Calculated properties

orthorhombic Cu2SnSSe2 (110) surface (No. 36), 11.8 Å film
functional: DFT-HSE06
calculated smallest direct gap: 0.971 eV

In2STe2 (Imm2), (100) surface, 4.4 Å film
functional: DFT-HSE06
calculated smallest direct gap: 2.525 eV

rhombohedral HfTeH2 (11-20) surface (No. 160), 8.9 Å film
functional: LAK
calculated smallest direct gap: 1.138 eV

monoclinic Ba2SrAl2As4 (010) surface (No. 12), 4.2 Å film
functional: DFT-r2SCAN
calculated smallest direct gap: 1.647 eV

monoclinic HgC4N2H4Br2 (100) surface (No. 12), 17.9 Å film
functional: HSE12s
calculated smallest direct gap: 3.413 eV

CdZnS2, (110) film, about 10 Å thick ({21-30} on the underlying hexagonal axes)
functional: DFT-HSE06
calculated smallest direct gap: 2.802 eV

cubic RaPo (001) surface (No. 225), 14.6 Å film
functional: HSE12
calculated smallest direct gap: 2.484 eV

NaBC (P63/mmc), (11-20) surface, 4.2 Å film
functional: DFT-r2SCAN
calculated smallest direct gap: 1.160 eV

rhombohedral ordered In0.6Ga0.4As0.4Sb0.6 (11-20) surface (No. 160), 6.6 Å film
functional: DFT-PBEsol
calculated smallest direct gap: 0.451 eV

monoclinic ordered Rb0.5K0.5BiO2 (100) surface (No. 5), 13.1 Å film
functional: HISS+SOC
calculated smallest direct gap: 3.411 eV

tetragonal Li2AcBS4 (100) surface (No. 121), 6.3 Å film
functional: DFT-r2SCAN
calculated smallest direct gap: 2.365 eV

orthorhombic In2GaP2Sb (010) surface (No. 44), 6.3 Å film
functional: DFT-HSE06
calculated smallest direct gap: 1.326 eV

orthorhombic Pb3CdS4 (No. 44)
functional: optB86b-vdW
calculated smallest direct gap: 1.295 eV

monoclinic Zr2NiS4 (010) surface (No. 8), 3.6 Å film
functional: DFT (LDA)
calculated smallest direct gap: 0.750 eV

monoclinic GaI2 (100) surface (No. 5), 12.4 Å film
functional: DFT-HSE06
calculated smallest direct gap: 3.435 eV

scheelite CaWO4 (101) surface, 14.2 Å film
functional: DFT-HSE06
calculated smallest direct gap: 5.919 eV

orthorhombic IrPTe (001) surface (No. 61), 6.1 Å film
functional: DFT-HSE06
calculated smallest direct gap: 1.602 eV

tetragonal ordered Hg0.75Zn0.25Te (100) surface (No. 121), 12.8 Å film
functional: DFT-HSE06
calculated smallest direct gap: 1.639 eV

rhombohedral YScCSe (No. 160)
functional: GW (G0W0@r²SCAN)
calculated smallest direct gap: 1.139 eV

RaWF6 (R-3m), (11-20) surface, 7.6 Å film
functional: DFT-HSE06
calculated smallest direct gap: 1.568 eV

lithium azide (LiN3) (No. 12)
functional: DFT-HSE06
calculated smallest direct gap: 5.604 eV

trigonal La2GeI2 (No. 164), two-dimensional structure, 3 layers
functional: rVV10
calculated smallest direct gap: 0.336 eV

monoclinic RbKSe5 (010) surface (No. 8), 21.0 Å film
functional: DFT-HSE06
calculated smallest direct gap: 1.701 eV

tetragonal Rb2NiH4 (100) surface (No. 139), 14.6 Å film
functional: DFT (LDA)
calculated smallest direct gap: 1.188 eV